Computed values

Hf2ZrTiN4 (Pmmm); r²SCAN; E_form: -1.9 eV per atom
scandium gallium aluminum nitride (Sc₃GaAl₃N₇) (R3m, #160); MS0 (remark: doubtful: it includes the strain energy of another functional's geometry); E_form: -1.4 eV per atom
CrCo2Ir2ZnGa2 (P4mm); MACE-MPA-0 (machine-learned potential); E_form: -0.2 eV per atom
Ta2CuCS2 (P3m1); SevenNet-0 (machine-learned potential); E_form: -0.7 eV per atom
In₂Ga₂P₂AsSb (C2, #5); DFT-LDA (remark: doubtful: it includes the strain energy of another functional's geometry); E_form: -0.2 eV per atom
intermetallic Pd₈Tl (I4/mmm, #139); MACE-MPA-0 (machine-learned potential); E_form: -0.1 eV per atom
intermetallic SnNi₂AuIn₂ (Cmmm, #65); DFT-LDA (remark: doubtful: it includes the strain energy of another functional's geometry); E_form: -0.2 eV per atom
rubidium ruthenium oxide (Rb₄RuO₄) (C2/m, #12); DFT-LDA (remark: doubtful: it includes the strain energy of another functional's geometry); E_form: -1.5 eV per atom